Simulation summary

Calculations on NaLi₂AcBi₂ in No. 164 (300 K) with r2SCAN+rVV10 yield a median phonon MFP for thermal transport of 69 nm, a v_median of heat-carrying phonons of 1.6 km/s and a median lifetime of the phonons responsible for heat conduction of 40 ps.
Calculations on CaTi₄(AsO₄)₆ in No. 148 (300 K) with r²SCAN yield a phonon thermal conductivity in the a direction inside one 100 nm grain of 1.5 W/m·K, a b-axis lattice thermal conductivity of a single 100 nm grain of 1.5 W/m·K and a c-axis κph within one 100 nm crystallite of 1.6 W/m·K.
With r2SCAN+rVV10, we obtain for GaGeSe in No. 166 (600 K) a median phonon MFP for thermal transport of 43 nm, a v_median of heat-carrying phonons of 2.1 km/s and a median lifetime of the phonons responsible for heat conduction of 20 ps.
With r2SCAN+rVV10 and r2SCAN, we obtain for Mg₂HgSe₃ in No. 9 an elastic constant C44 of 13.1 GPa, an elastic constant C55 of 13.4 GPa, an elastic constant C66 of 18.1 GPa, an elastic constant C15 of 6.5 GPa, an elastic constant C25 of -6.9 GPa and an elastic constant C35 of -0.3 GPa.
With r²SCAN, we obtain for InAlN2 in Pna21 a static dielectric constant ε0 of 10.2.
Calculations on O3-sodium cobalt oxide (600 K) with r2SCAN+U yield a median group velocity of heat-carrying phonons along the direction of highest thermal conductivity of 3.4 km/s and a median lifetime of heat-carrying phonons along the direction of highest thermal conductivity of 3.5 ps.
Calculations on CoSn-type iron monostannide with r²SCAN yield a one-dimensional rms displacement of Fe atoms at 298 K of 0.075 Å and a one-dimensional rms displacement of Sn atoms at 298 K of 0.086 Å.
Calculations on Ba3NbF10 in Cmcm with r²SCAN yield a maximum phonon frequency of 553 cm-1, a highest zone-center longitudinal optical phonon frequency of 553 cm-1, a DOS-weighted average phonon frequency ωav of 236 cm-1, a first-moment Debye temperature of 453 K, a maximum phonon gap width Δω_max of 0 cm-1 and a zero-point energy correction of 43.9 meV/atom.
With r2SCAN + SOC, we obtain for electrons in Tl2Se3 in C2/c (remark: The undoped crystal's own electrons and holes change the coefficient by 10 μV/K or more up to 10¹⁸ per cm³ at 900 K, and the second set's often at heavier doping and lower temperature too. Those values hang on the gap, and on giving electrons and holes the same relaxation time. r2SCAN usually makes a gap too narrow. HSE06 gives these bands a gap of 0.97 eV) a thermopower S with 1e+18 carriers/cm³ at room temperature of -385 uV/K, a thermopower S with 1e+19 carriers/cm³ at room temperature of -204 uV/K, a thermopower S with 1e+20 carriers/cm³ at room temperature of -95 uV/K and a thermopower S with 1e+21 carriers/cm³ at room temperature of -42 uV/K.
Calculations on Cr₄OF₁₁ in No. 3 with HSE06 yield an ε∞ of 2.96, an index of refraction (n) of 1.72, a birefringence Δn of 0.234, a reflectance in the transparent region below the gap of 0.070 and an electronic dipole polarizability of 17.2 Å³ per formula unit.
With r²SCAN, we obtain for SrLa₅F₁₇ in No. 1 (remark: signs depend on the cell's orientation) a piezoelectric constant e21 of -0.03 C/m², a piezoelectric constant e22 of 0.02 C/m², a piezoelectric constant e23 of 0.09 C/m², a piezoelectric constant e24 of -0.33 C/m², a piezoelectric constant e25 of -0.02 C/m² and a piezoelectric constant e26 of 0.01 C/m².
With r²SCAN, we obtain for Mn₂CoSn in No. 44 (600 K) (remark: metallic, and in good metals electrons carry most of the heat; the lattice part leaves out scattering by electrons, so may be too high) an a-axis lattice thermal conductivity of 2.1 W/m·K, a κL,b of 2.2 W/m·K and a κ_lat (c axis) of 1.8 W/m·K.
With r²SCAN, we obtain for Nb₂Te in No. 129 a ħω_p of 2.3 eV, a Fermi velocity vF (rms) of 0.22 ×10⁶ m/s, a N(EF) for both spins of 0.93 per eV per atom, a λep of 1.07, a λtr of 1.14 and a median phonon energy weighted by α_tr²F(ω)/ω of 12 meV.
Calculations on Ba7Cr(BO3)6 in P-1 with r2SCAN+U yield a one-dimensional rms displacement of Ba atoms at 298 K of 0.101 Å, a one-dimensional rms displacement of Cr atoms at 298 K of 0.075 Å, a one-dimensional rms displacement of B atoms at 298 K of 0.089 Å and a one-dimensional rms displacement of O atoms at 298 K of 0.106 Å.
Calculations on åkermanite-type Ba₂CoGe₂O₇ (600 K) with r2SCAN+U yield a third-order anharmonic force in classically sampled thermal configurations as a percent of the harmonic force of 24, a four-phonon scattering as a percentage of all scattering of heat-carrying phonons of 21 and a percentage contribution of tunneling to thermal conductivity of 35.
With HSE06 + SOC, we obtain for WGe2 in Pnma an undoped electrical conductivity over relaxation time along the a axis at room temperature of 24 ×10¹⁸ per Ω m s, an undoped electrical conductivity over relaxation time along the a axis at 600 K of 28 ×10¹⁸ per Ω m s, an undoped electrical conductivity over relaxation time along the a axis at 900 K of 33 ×10¹⁸ per Ω m s, a b-axis electrical conductivity per relaxation time σ/τ of the undoped material at room temperature of 38 ×10¹⁸ per Ω m s, a b-axis electrical conductivity per relaxation time σ/τ of the undoped material at 600 K of 40 ×10¹⁸ per Ω m s and a b-axis electrical conductivity per relaxation time σ/τ of the undoped material at 900 K of 43 ×10¹⁸ per Ω m s.